Crystal, Space group, Method, C_abs/V of a small sphere in water (400–700 nm) [μm²/μm³], C_abs/V of a small sphere in water (700–1350 nm) [μm²/μm³]
Ba6OSSn2, #225, r2SCAN+rVV10, 19, 5.7
V5MoAl2, P-4m2, DFT-r2SCAN, 11, 3.6
InTiZnZr, #99, DFT-r2SCAN, 16, 5.9
CrMnZn, Imm2, DFT-r2SCAN, 9.3, 4.3
AuRh2Zn9, #123, DFT-r2SCAN, 21, 2.8
Zr4O, Cmce, DFT-r2SCAN, 15, 4.3
LaCu2Al3, Cmcm, DFT-r2SCAN, 13, 3.9
BaO8ScV2, #164, DFT-r2SCAN, 1.6, 1.4
AgHfIn2, #123, DFT-r2SCAN, 14, 5.6
AgFeGa, #129, DFT-r2SCAN, 17, 7.3
Mg2Pt3Y, #123, DFT-r2SCAN, 25, 4.4
BaPd4F12, Im-3m, DFT-r2SCAN, 46, 19